- LiCuO₂ (100) surface [C2/m], t_film = 10.0 Å: HSEsol (remark: doubtful: the step to a band edge, which was taken from another method's bands, may not hold here) calculated energy gap 2.2 eV